Calculated properties

| crystal | space group | theory | result |
|---|---|---|---|
| Ni3OF5 | Amm2 | r2SCAN+U | energy of formation -2.00 eV per atom |
| Na2LiIrBr6 | R3 | r2SCAN with spin–orbit coupling | valence spin splitting 15 meV; conduction spin splitting 6 meV |
| ScHf3 | P63/mmc | r2SCAN meta-GGA | shear modulus 60.8 GPa; Young's modulus 150 GPa; Poisson ratio 0.24; density 10.6 g/cm³; hydrostatic bulk modulus 95.3 GPa; universal anisotropy index 0.00 |
| KLa2CuS4 | Cmcm | r2SCAN+rVV10 | mean Bader charge (K) 0.84 e; mean Bader charge (La) 1.88 e; mean Bader charge (Cu) 0.44 e; mean Bader charge (S) -1.26 e |
| SrPrCuSe3 | Pnma, #62 | r2SCAN+rVV10 shifted to the HSE06 gap | refractive index at long wavelengths 2.60; electronic permittivity 6.75; refractive index at 589 nm 2.87; birefringence at long wavelengths 0.084; birefringence at 589 nm 0.044; onset of direct absorption at 1 per μm 2.27 eV |
| Ti2NbAuN | P4/mmm | r2SCAN meta-GGA | states at the Fermi level per eV per atom of its element (Ti 3d) 0.65; states at the Fermi level per eV per atom of its element (Nb 4d) 0.77; states at the Fermi level per eV per atom of its element (Au 5d) 0.12; states at the Fermi level per eV per atom of its element (N 2p) 0.034 |
| CaCd5O6 | C2/m, #12 | r2SCAN meta-GGA | distance to the next valence band 0.03 eV |
| BaPtZn | Pnma, #62 | r2SCAN meta-GGA | mean Bader basin volume (Ba) 26.8 Å³; mean Bader basin volume (Pt) 31.4 Å³; mean Bader basin volume (Zn) 18.3 Å³ |
| La8Ru3Ir | Cm, #8 | r2SCAN meta-GGA | states at Fermi level with spin-orbit coupling 0.72 per eV per atom; cohesive energy with spin-orbit coupling 4.94 eV/atom |
| MgScInSe3 | Cmcm, #63 | r2SCAN+rVV10 | electron mass (along a) 0.57 m_e; electron mass (along b) 0.84 m_e; electron mass (along c) 1.4 m_e |
| PSe | C2/m | r2SCAN+rVV10 | volume 25.1 Å³ per atom |
| Sc2MnRh3 | P-3m1, #164 | r2SCAN meta-GGA | bulk modulus 157 GPa |